At the PBE level, ordered CsPbCl1.5Br1.5 [#38] shows a lattice constant a of 6.085 Å, a lattice constant b of 11.48 Å, a lattice constant c of 11.18 Å, a density of 4.363 g/cm³, a mean distance to the nearest neighbour of 3.083 Å and a mean distance from Pb to its 6 nearest neighbours of 2.965 Å.

At the PBEsol level, substitutional tantalum on the niobium site (TaNb) in A15 Nb3Pt (1 of 24 replaced) shows a lattice constant a of 5.128 Å, a mean distance from the doped site to its 14 nearest neighbours of 2.978 Å and a change in volume per atom of 0.034 %.